Simulation summary

| formula | symmetry | system | theory | result | measured |
|---|---|---|---|---|---|
| Ac2 Hf1 N2 S2 | I4/mmm, tetragonal | - | GGA-PBEsol | hole effective mass (harmonic mean over directions) 0.341 mₑ; G_VRH 67.79 GPa; VRH Young's modulus 170.4 GPa; elastic tensor component C11 257.3 GPa; elastic tensor component C12 102.2 GPa | - |
| chalcopyrite CdSnP2 | - | -1.5% biaxial strain in the (001) plane | HSEsol | calculated min. direct gap 1.198 eV | unstrained CdSnP2 (chalcopyrite, I-42d): band gap = 1.17 eV (298 K, direct) |
| Cd4 Hg1 Se3 Te2 | Cm, monoclinic | -1.5% biaxial strain in the (100) plane | Stillinger-Weber (force field) | V/N 29.6 Å³ per atom | - |
| Ag2Au5 | R-3m | - | DFT-LDA | density of states within about 0.2 eV of the Fermi energy 0.281 states/eV per atom | - |